First-principles data

[DFT-r2SCAN] substitutional C on an O site with added H near the amorphous HfO2/amorphous InGaZnO4 interface, 1.0 Å into the a-InGaZnO4 from interface 2 (remark: one site in one model; one charge is only metastable; the same calculation in HSE06 missed its lab check): transition level above valence band of amorphous InGaZnO4 (+1/0) = 3.08 eV